VRh3Ga2 [P4/mmm] / r²SCAN+SOC / magnetocrystalline anisotropy constant 0.027 MJ/m³ / magneto-crystalline anisotropy energy E_MCA 0.014 meV per magnetic atom
Co1 Mn1 Sb1 [P4/nmm] / r²SCAN+SOC / magnetocrystalline anisotropy constant 0.17 MJ/m³ / magneto-crystalline anisotropy energy E_MCA 0.027 meV per magnetic atom / magnetocrystalline anisotropy field μ₀H_A 0.37 T / hardness parameter κ 0.39 / BH_max limit 237 kJ/m³
Y3Co7Ga2 [R-3m] / r²SCAN+SOC / magnetocrystalline anisotropy constant -0.29 MJ/m³ / magneto-crystalline anisotropy energy E_MCA -0.046 meV per magnetic atom
LiFeSi2O6 [C2/c] / r²SCAN+SOC / magnetocrystalline anisotropy constant 0.19 MJ/m³ / magneto-crystalline anisotropy energy E_MCA 0.12 meV per magnetic atom
Sc1 Ti2 Zr3 [P6̄2m] / r²SCAN+SOC / magnetocrystalline anisotropy constant -0.070 MJ/m³ / magneto-crystalline anisotropy energy E_MCA -0.029 meV per magnetic atom
Mn1 Pd3 Pt4 [C2/m] / r²SCAN+SOC / magnetocrystalline anisotropy constant 0.73 MJ/m³ / magneto-crystalline anisotropy energy E_MCA 0.54 meV per magnetic atom / spin magnetization μ₀M 0.11 T
Ba1 O6 Pd1 Rh1 [P312] / r²SCAN+SOC / magnetocrystalline anisotropy constant 3.99 MJ/m³ / magneto-crystalline anisotropy energy E_MCA 3.4 meV per magnetic atom
FeRh5Zn4 [P4/mmm] / r²SCAN+SOC / magnetocrystalline anisotropy constant -0.15 MJ/m³ / magneto-crystalline anisotropy energy E_MCA -0.13 meV per magnetic atom
V6Mn5Fe [Immm] / r²SCAN+SOC / magnetocrystalline anisotropy constant 0.019 MJ/m³ / magneto-crystalline anisotropy energy E_MCA 0.0015 meV per magnetic atom
Fe2 P2 Sr1 [I4/mmm] / r²SCAN+SOC / magnetocrystalline anisotropy constant 0.076 MJ/m³ / magneto-crystalline anisotropy energy E_MCA 0.021 meV per magnetic atom
Co6 La1 Y2 [P6/mmm] / r²SCAN+SOC / magnetocrystalline anisotropy constant -0.67 MJ/m³ / magneto-crystalline anisotropy energy E_MCA -0.11 meV per magnetic atom
Mn1 Pt3 Si4 Zr2 [P4̄m2] / r²SCAN+SOC / magnetocrystalline anisotropy constant 0.30 MJ/m³ / magneto-crystalline anisotropy energy E_MCA 0.30 meV per magnetic atom
Ni5 Pt1 [P6̄2m] / r²SCAN+SOC / magnetocrystalline anisotropy constant -9.41 MJ/m³ / magneto-crystalline anisotropy energy E_MCA -0.81 meV per magnetic atom
Ga1 V1 [P2₁/m] / r²SCAN+SOC / magnetocrystalline anisotropy constant 0.049 MJ/m³ / magneto-crystalline anisotropy energy E_MCA 0.0088 meV per magnetic atom
Fe1 Mn1 Si2 [P4/mmm] / r²SCAN+SOC / magnetocrystalline anisotropy constant -0.051 MJ/m³ / magneto-crystalline anisotropy energy E_MCA -0.013 meV per magnetic atom
Au1 Hf2 N1 V1 [P4/mmm] / r²SCAN+SOC / magnetocrystalline anisotropy constant -0.47 MJ/m³ / magneto-crystalline anisotropy energy E_MCA -0.23 meV per magnetic atom
V2FeCo9 [P4/mmm] / r²SCAN+SOC / magnetocrystalline anisotropy constant -0.12 MJ/m³ / magneto-crystalline anisotropy energy E_MCA -0.0082 meV per magnetic atom
Ag1 Fe1 Zn1 [P4/nmm] / r²SCAN+SOC / magnetocrystalline anisotropy constant 0.87 MJ/m³ / magneto-crystalline anisotropy energy E_MCA 0.23 meV per magnetic atom
C3 Mn1 Sc3 [Cmcm] / r²SCAN+SOC / magnetocrystalline anisotropy constant 0.031 MJ/m³ / magneto-crystalline anisotropy energy E_MCA 0.018 meV per magnetic atom
Cu1 Fe1 Zr6 [I4/mmm] / r²SCAN+SOC / magnetocrystalline anisotropy constant 0.11 MJ/m³ / magneto-crystalline anisotropy energy E_MCA 0.11 meV per magnetic atom
Mn1 Rh1 Sn4 [I422] / r²SCAN+SOC / magnetocrystalline anisotropy constant -0.76 MJ/m³ / magneto-crystalline anisotropy energy E_MCA -0.58 meV per magnetic atom
ZrNb2Mn3 [P4/mmm] / r²SCAN+SOC / magnetocrystalline anisotropy constant 0.55 MJ/m³ / magneto-crystalline anisotropy energy E_MCA 0.11 meV per magnetic atom / magnetocrystalline anisotropy field μ₀H_A 2.4 T / hardness parameter κ 1.44 / BH_max limit 67 kJ/m³
Ba1 Ni1 S3 Ti1 [Cmcm] / r²SCAN+SOC / magnetocrystalline anisotropy constant 0.034 MJ/m³ / magneto-crystalline anisotropy energy E_MCA 0.013 meV per magnetic atom
Ni8 Te1 [I4/mmm] / r²SCAN+SOC / magnetocrystalline anisotropy constant -0.62 MJ/m³ / magneto-crystalline anisotropy energy E_MCA -0.050 meV per magnetic atom